B$_3$GaN$_2$P$_2$, isolated sheet, -1% uniaxial strain in its plane, at right angles to a shortest lattice vector
functional: GFN1-xTB (tight binding)
energy difference ΔE with respect to the unstrained lattice: 1.008 meV/atom
uniaxial stress as force per unit width (positive for tension): -1.573 N/m

FeLa$_3$O$_6$ in Cmc2$_1$, orthorhombic
functional: GW (G₀W₀@r2SCAN)
median optical excitation energy: 10.84 eV

InO$_4$ScZn in R3m, rhombohedral, +1% biaxial strain in the (0001) plane
functional: PET-OMAD-S (machine-learned potential)
energy difference ΔE with respect to the unstrained lattice: 2.362 meV/atom
direction-averaged in-plane stress σ$_{ip}$ (positive for tension): 2.963 GPa

Al$_4$SSe$_4$Te in Pmm2, orthorhombic, -3% biaxial strain in the (100) plane
functional: M05-2X
computed band-gap energy: 5.4 eV

HfVRuNi in P4mm, on the lattice of HfTiRuNi
functional: PBEsol+SOC
near-Fermi-level density of states (DOS, window half-width ≈ 0.2 eV): 1.106 states/eV per atom
maximum atom-resolved spin moment: 0.551 Bohr magnetons
maximum absolute m$_{orb}$ over all atomic sites: 0.014 Bohr magnetons

Y2Si2O7 in P21/m, -2% biaxial strain in the (001) plane
functional: HSE06
computed minimum direct band gap: 7.205 eV

MgZn3SeTe3 in Amm2
functional: r2SCAN+D4
remark: doubtful: it includes the strain energy of another functional's geometry
ΔE$_f$: -0.7 eV per atom

NiAl3 in Pmmm, -1.6% biaxial strain in the (001) plane
functional: EAM (force field)
remark: without LO-TO splitting
highest optical phonon frequency at Γ: 355 1/cm

AgSe in I4/m, -2.4% uniaxial strain along [001]
functional: PET-OMAD-S (machine-learned potential)
energy difference ΔE with respect to the unstrained lattice: 5.934 meV/atom
tension-positive uniaxial stress: -3.361 GPa

CoOSc$_2$ in R$\bar{3}$m, rhombohedral, -3% uniaxial strain along [0001], other dimensions held
functional: HSEsol
computed band-gap energy: 0.0 eV

MoS$_2$Se$_2$Te$_2$W$_2$ in P3m1, trigonal, +3% biaxial strain in the (0001) plane
functional: rev-vdW-DF2
power reflection coefficient at 589 nm: 42.10 %
real refractive index (589 nm): 4.357
absorption index k at 589 nm: 1.183
real refractive index (193 nm): 1.769
absorption index k at 193 nm: 2.008

Ti2Ta5 in R-3m, +2% uniaxial strain along [11-20]
functional: r2SCAN
computed band-gap energy: 0.0 eV

VWB4 in Pmmm, -2% uniaxial strain along [100]
functional: LDA
computed band-gap energy: 0.0 eV

Cd6ZrO8 in Fm-3m, at 2 GPa
functional: r2SCAN
volume per atom: 14 A^3/atom

O$_{12}$WY$_6$ in R$\bar{3}$, rhombohedral
functional: LDA
computed band-gap energy: 3.2 eV

Al$_6$N$_2$P$_3$Sb in Pm, monoclinic
functional: r2SCAN
near-Fermi-level density of states (DOS, window half-width ≈ 0.4 eV): 0.077 states/eV per atom

Pb$_6$S$_5$Se in C2/m, monoclinic, +1.6% uniaxial strain along [100]
functional: SevenNet-l3i5 (machine-learned potential)
volume per atom: 28 A^3/atom

MgNa$_4$Se$_6$Si$_2$ in C2, monoclinic, -2% uniaxial strain along [100]
functional: HSE06
unit-cell parameter a: 7.506 Å
cell length b: 11.90 Å
lattice constant c: 7.097 Å
ρ$_{calc}$: 3.529 g/cm³
nearest-neighbor distance averaged over all atoms: 2.518 Å
shortest bond length from Si to its first coordination sphere: 2.266 Å
measured: unstrained MgNa4Se6Si2 (monoclinic, C2): density 3.506 g/cm³ (from X-ray cell)

YAu2Sn2 in P4/nmm
functional: r2SCAN
lowest optical phonon frequency at Γ (imaginary shown as negative): -37.31 1/cm

CrGaIrRu in R3m, rhombohedral, +1% uniaxial strain along [1-100]
functional: r2SCAN
energy difference ΔE with respect to the unstrained lattice: 1.545 meV/atom
tension-positive uniaxial stress: 3.622 GPa

AlNb$_2$Ti in P4$_2$/mmc, tetragonal, on the lattice of TiNb2Sn
functional: r2SCAN
near-Fermi-level density of states (DOS, window half-width ≈ 0.2 eV): 1.420 states/eV per atom

φ-AgIn$_2$, +1.5% uniaxial strain along [110], other dimensions held
functional: r2SCAN+D3(BJ)-ATM+SOC
computed band-gap energy: 0.0 eV
measured: unstrained AgIn2 (C16, I4/mcm): band gap 0 eV (a metal, no gap)

Ge$_3$Si$_{10}$Sn in R3m, rhombohedral, -2% biaxial strain in the (0001) plane
functional: PBEsol
computed band-gap energy: 0.0 eV

Br$_2$CSe$_4$ in Pna2$_1$, orthorhombic, +1.5% uniaxial strain along [010]
functional: rVV10
remark: doubtful: it relaxed to a cell whose proportions differ from the given one's by over 8%
reciprocal of the direction-averaged inverse hole effective mass: 2.826 m_0
energy difference ΔE with respect to the unstrained lattice: 0.244 meV/atom
tension-positive uniaxial stress: 0.184 GPa